Simulation summary

AlB2-type Ga2Ca(11-20) surface, 10.8 Å thick film | r²SCAN | WF: 4.12 eV
reidite (ZrSiO4) in I41/a, (001) surface, 13.3 Å film | HSE | ionization potential: 8.56 eV
AuCu4Al5 in Cm, (010) surface, 4.1 Å film | BLYP | WF: 4.01 eV
FeSi-type ruthenium monosilicide, aluminum substituting for silicon (AlSi), 1/16 substitution | GGA-PBE (remark: doubtful: it includes the strain energy of another functional's geometry) | energy of substitution: 0.06 eV
HfSi2N4 in I-42d | MACE-MPA-0 (machine-learned potential) | mean atomic volume: 10.5 Å³ per atom
RbC2N3 in Pbcm, neutral Rb vacancy, 24-atom cell | GGA-PBEsol | calculated largest energy gap near the Fermi level: 4.612 eV | calculated highest occupied to lowest unoccupied eigenvalue gap: 0.000 eV
Si2CGe(110) surface in Pmn2_1, 9.2 Å thick film | GGA-PBEsol | density of states within about 0.2 eV of the Fermi energy: 0.234 states/eV per atom
Ni3Fe in I4/mmm, (100) surface, 5.2 Å film | PW91 | net magnetic moment μ: 1.26 Bohr magnetons per atom
Ta2Nb3N5 in P-6m2, neutral Nb vacancy (site 2 of 2), 40-atom cell, from the pure elements | AM05 (remark: doubtful: it includes the strain energy of another functional's geometry) | formation energy: 4.15 eV
Os2LaSi2(100) surface in I4/mmm, 6.3 Å thick film | r²SCAN | density of states within about 0.2 eV of the Fermi energy: 0.739 states/eV per atom
vanadium phosphide, (10-10) surface slab, about 8 Å thick, with arsenic in place of the outermost phosphorus | GGA-PBE (remark: doubtful) | WF: 4.62 eV
ordered HgAl0.5In1.5Se4 in C2 | GGA-PBEsol | CBM effective mass: 0.09 m_0
MgGeP2 in I-42d, Sb substituting for Ge, 1 in 8 | r²SCAN | unit cell dimension a: 5.778 Å | c-axis length: 10.77 Å | mean dopant-site bond length (CN = 4): 2.588 Å | relative change in mean atomic volume: 2.250 %
ordered Si1.5Sn0.5C in P1 | GGA-PBEsol | mean atomic volume: 15.0 Å³ per atom
ordered NbAs0.5P0.5(010) surface in Pc, 19.1 Å thick film | r²SCAN+D3(BJ)-ATM | electron affinity (EA): 4.00 eV
tantalum pentoxide in Cm | r²SCAN | calculated VBM–CBM gap: 3.54 eV; vs expt.: Ta2O5 (phase not stated): band gap = 3.9 eV
B2 FeCo(110) surface, 8.0 Å thick film | r²SCAN | density of states within about 0.2 eV of the Fermi energy: 0.475 states/eV per atom | spin polarization P close to the Fermi level: -36.61 % | largest single-site spin moment (m_max): 3.092 μB
Ni2YSi2 in I4/mmm, neutral silicon-site vacancy (VSi), 25-site supercell | RPBE | density of states within about 0.4 eV of the Fermi energy: 0.644 states/eV per atom
A15 niobium-germanium | r²SCAN (remark: doubtful: the average over energy may be far from the value at the Fermi level itself, and can even change the other way) | density of states within about 0.4 eV of the Fermi energy: 1.031 states/eV per atom
AlTi3O6 in R3 | GGA-PBEsol | mean atomic volume: 9.8 Å³ per atom
Fe2MoB4 in Immm, neutral boron-site vacancy (VB) (5-fold site), 35-site supercell | GGA-PBEsol | density of states within about 0.4 eV of the Fermi energy: 0.574 states/eV per atom | spin polarization P close to the Fermi level: -51.48 % | total magnetization of the cell: 9.281 μB | largest single-site spin moment (m_max): 1.199 μB
ordered YTa0.5Nb0.5O4 in C2, neutral yttrium-site vacancy (VY) (site 1 of 2), 24 atoms per supercell, pure elements as reference | GGA-PBEsol (remark: doubtful: the cell isn't fully relaxed) | formation energy: 14.84 eV
ordered Ga0.5Al0.5BN2(010) surface in Cm, 7.1 Å thick film | GGA-PBE | ionization potential: 5.30 eV
ordered Hf0.75Ti0.25O2 in Fmm2, neutral native titanium interstitial (Ti_i), 24-site supercell | GGA-PBE | maximum displacement of a host atom from its unrelaxed position: 0.234 Å
ordered Sn0.375Ge0.625 in Amm2 | LDA | density of states within about 0.4 eV of the Fermi energy: 0.125 states/eV per atom
Mo3S5Se in Cm, atomically thin sheet, 2-layer slab | PET-OMat-S+D3(BJ) (machine-learned potential) | cleavage energy: 0.52 J/m²
ordered Ta0.75Nb0.25P in C2 | GGA-PBE | ΔE_mix vs. I41md NbP and I41md TaP: -0.559 meV per atom
tin disulfide, neutral antisite tin on the sulfur sublattice (SnS) in a sheet, 36-site supercell, μ_Sn at the Sn-rich limit | PET-OMat-S (machine-learned potential) | formation energy: 1.73 eV
CoHfSi in F-43m, tantalum substituting for hafnium (TaHf), 1/8 substitution | GGA-PBEsol | energy of substitution: -0.13 eV
monoclinic InSe in C2/m | PBE+D3 | calculated lowest direct bandgap: 1.075 eV; vs expt.: InSe (rhombohedral, R3m): smallest direct gap = 1.35 eV
InGa2AlP2As2 in Pm | PBE0@PBE | calculated VBM–CBM gap: 2.01 eV
ordered Sn0.25Si0.25Ge0.5O2 in C2 | MACE-MPA-0 (machine-learned potential) | GH: 22.22 GPa | Young's modulus E in the Hill approximation: 45.80 GPa | maximum zone-centre phonon frequency ω_max of the modelled cell: 988.3 cm⁻¹